First-principles data

mBJ run on double perovskite InKCs₂F₆, under +4.5% shear between [110] and [001] (remark: doubtful) finished: m_h* (harmonic average over directions) = 4.227 m₀
rSCAN run on ordered BiIn₀.₅Ga₀.₅O₃ (P6̄m2) finished: m_h* (harmonic average over directions) = 1.357 m₀
DFT-r2SCAN run on Pb₃STe₂ (I4/mmm), ε_biax = +0.8% in the (001) plane finished: m_h* (harmonic average over directions) = 0.154 m₀, E(ε) − E(0) = 1.482 meV per atom, mean in-plane stress σ_∥ (positive = tensile) = 0.931 GPa
DFT-r2SCAN run on AlCoBi₂O₆ (R3) (remark: doubtful) finished: m_h* (harmonic average over directions) = 1.726 m₀
GFN1-xTB (tight binding) run on ordered Ge₀.₁Si₀.₉ (I4̄) finished: m_h* (harmonic average over directions) = 0.280 m₀, polycrystalline shear modulus in the Voigt-Reuss-Hill approximation = 45.46 GPa, Hill-averaged Young's modulus = 115.2 GPa, elastic stiffness c11 = 134.8 GPa, elastic stiffness c12 = 52.08 GPa
DFT-PBE run on WSnO₅ (Pmm2) (remark: doubtful) finished: m_h* (harmonic average over directions) = 1.860 m₀
DFT-PBE run on ordered Mg₀.₅Cd₀.₅WO₄ (P2), +3.6% [001] uniaxial strain, lateral dimensions fixed (remark: doubtful) finished: m_h* (harmonic average over directions) = 2.369 m₀
GFN1-xTB (tight binding) run on AlB5N6 (R32), +2% biaxial strain in the (0001) plane, other dimensions held finished: m_h* (harmonic average over directions) = 1.460 m₀, E(ε) − E(0) = 21.27 meV per atom, mean in-plane stress σ_∥ (positive = tensile) = 15.76 GPa